According to GFN1-xTB (tight binding), Nb$_2$MoReS$_8$ (space group Pmm2, #25) (uniaxially strained by +0.8% along [100]) has a mean atomic volume of 16.2 Å3/atom.
At the GGA-PBE level, ordered GaAs$_{0.5}$Sb$_{0.5}$ (space group Pmm2, #25) ((001) in-plane biaxial strain of -2%) shows a calculated VBM–CBM gap of 0.00 eV. In the lab, unstrained GaAs0.5Sb0.5 (alloy, F-43m) shows a band gap of 0.81 eV.
At the MACE-MPA-0 (machine-learned potential) level, TaSbO$_5$ (space group Pm, #6) (remark: doubtful) shows a compression modulus of 183 GPa.
At the GGA-PBE level, Li$_2$Pt$_7$Pd$_7$ (space group Cm, #8) shows a formation enthalpy of -0.22 eV atom⁻¹.